Simulation summary

bare Ge(100) p(2×2) surface with tilted dimers, surface Ge atom (bonded to 3 Ge, and to Al of the adsorbate; 0.2 Å below the adsorbate-free surface's top heavy atom) beside intact adsorbed AlMe2(OiPr), coverage 0.78 per nm² / HSE06 ΔSCF on r2SCAN+rVV10 geometries (remark: its lab check passed, but had no case like this; a 3p hole stands in for the 3d one) / BE(Ge 3d5/2) relative to E_vac of the surface prior to adsorption (single-line experimental calibration): 33.42 eV / Ge 3d5/2 CLS relative to the substrate component: -0.41 eV
α-cristobalite SiO2(101) slab with single (Q3) silanols at a coverage of 4.9 nm⁻², Ge atom (in C10H28GeO2SbSi2; bonded to 2 O and Sb, and to O of the surface) of the adsorbed product of the step O-Ge(OEt)3* + Sb(SiMe3)3 → O-Ge(OEt)2(Sb(SiMe3)2)* + SiMe3(OEt) (earlier: Ge(OEt)4 binds at O-H and loses OEt as EtOH), coverage 0.61 per nm² / r2SCAN ΔSCF on r2SCAN+rVV10 geometries (remark: its lab check passed, but had no case like this; a 3p hole stands in for the 3d one; the product may have lower forms; less sure, as electrons probably drifted into a level that the hole pulls down) / BE(Ge 3d5/2) relative to E_vac of the surface prior to adsorption (single-line experimental calibration): 36.94 eV
bare Mo(110), Ge atom (bonded to 4 Mo of the surface) of reacted GeCl4 (split into Ge (on Mo) and 4 × Cl (on Mo)), coverage 0.89 per nm² / r2SCAN ΔSCF on r2SCAN+rVV10 geometries (remark: its lab check passed, but had no case like this; a 3p hole stands in for the 3d one; other products may be lower) / Ge 3d5/2 BE (vs. EF, one-point calibration to experiment): 27.80 eV
bare β-Si3N4(0001), Ge atom (in GeH3; bonded to 3 H, and to N of the surface) of reacted GeH4 (split into GeH3 (on N and Si) and H (on Si)), coverage 0.67 per nm² / r2SCAN ΔSCF on r2SCAN+rVV10 geometries (remark: its lab check passed, but had no case like this; the surface is metastable, as it has a lower form; a 3p hole stands in for the 3d one; other products may be lower) / BE(Ge 3d5/2) relative to E_vac of the surface prior to adsorption (single-line experimental calibration): 37.27 eV
clean, dimerized Si0.5Ge0.5(100) with p(2x2) dimer buckling, surface Ge atom (bonded to Si and 2 Ge, and to O of the adsorbate; 0.6 Å below the adsorbate-free surface's top heavy atom) beside intact adsorbed O2, coverage 0.82 per nm² / PBEsol ΔSCF on r2SCAN+rVV10 geometries (remark: one random arrangement of the alloy; a 3p hole stands in for the 3d one; at best metastable, as a reacted form is lower) / BE(Ge 3d5/2) relative to E_vac of the surface prior to adsorption (single-line experimental calibration): 34.27 eV / Ge 3d5/2 CLS relative to the substrate component: 0.35 eV
Ru(0001)-p(2×2)-O (θ = 1/4, hcp sites), Ge atom (bonded to 4 Cl) of intact adsorbed GeCl4, coverage 0.99 per nm² / PBEsol ΔSCF on r2SCAN+rVV10 geometries (remark: its lab check passed, but had no case like this; a 3p hole stands in for the 3d one; at best metastable, as a reacted form is lower) / Ge 3d5/2 BE (vs. EF, one-point calibration to experiment): 31.23 eV